Simulation summary

crystal & system & functional & remark & result \\
\hline
freestanding HfO$_{2}$ membrane with (101) faces and 8 cation layers, derived from the polar oIII polymorph (Pca2_1) & polarization along c, NH substituted for O on both surfaces, 3 per surface per 36 Å² cell & HSE06 on r²SCAN+rVV10 geometries & not checked against measurements; it may have no barrier to the lower form; sensitive to the arrangement of H; only metastable; the k-mesh can miss a band edge & E$_{ea}$ relative to the bulk conduction-band edge (positively polarised face) -0.47 eV; electron affinity from the bulk CBM at the negative polar surface 1.50 eV \\
vacuum-separated Hf$_{0.5}$Zr$_{0.5}$O$_{2}$ (101) slab containing 2 cation planes and constructed from the tetragonal structure (space group P42/nmc) & indices defined for lattice constants 3.6, 3.6, 5.2 Å, hafnium and zirconium occupying alternate planes, nothing adsorbed & r²SCAN+rVV10 & not checked against measurements; the k-mesh can miss a band edge & electron affinity (E$_{vac}$ − bulk E$_{C}$), higher-E$_{vac}$ face 2.88 eV; electron affinity (EA) based on the bulk conduction band edge, on the side where the vacuum level is lower 2.84 eV \\
free-standing ZrO$_{2}$ slab (parent phase: monoclinic P21/c, orientation: (011), cation layers: 8) & in-plane lattice: relaxed, reference area: as cut, surfaces: bare & one-shot HSE06 on r²SCAN+rVV10 orbitals and geometries & not checked against measurements; the k-mesh can miss a band edge & electron affinity from the bulk CBM, averaged over both surfaces 1.87 eV \\
free-standing rutile (P42/mnm) TiO$_{2}$(110) slab with 4 cation layers & (2×1) surface cell of 38 Å², 4 HF adsorbed per side & one-shot HSE06 on r²SCAN+rVV10 orbitals and geometries & not checked against measurements; some molecules are loosely bound and turn easily; sensitive to the arrangement of H; one-shot gaps come out too wide in this compound; the k-mesh can miss a band edge & electron affinity from the bulk CBM, averaged over both surfaces 5.11 eV \\
free-standing rutile (P42/mnm) SnO$_{2}$(100) slab with 6 cation layers & (2×1) surface cell of 30 Å², 2 HCl adsorbed per side & one-shot HSE06 on r²SCAN+rVV10 orbitals and geometries & not checked against measurements; sensitive to the arrangement of H; a one-shot gap may be too wide; the k-mesh can miss a band edge & electron affinity from the bulk CBM, averaged over both surfaces 6.34 eV \\
free-standing (01-11) film of 4 cation layers cut from hexagonal (P-3m1) La2O3 & Miller indices referred to a 3.9 × 3.9 × 6.1 Å cell, clean surface & r²SCAN+rVV10 & not checked against measurements; the k-mesh can miss a band edge & electron affinity from the bulk CBM, averaged over both surfaces 0.92 eV \\